DFT results

1. P_Ge at a Ge dangling bond with two Ge and one O back-bonds near the Ge(001)/GeO2 interface, distance from interface 1 into the Ge: 0.8 Å: r²SCAN (remark: one site in one model; shallow levels aren't counted) charge state stable for all Fermi levels in the Ge band gap 0.00 e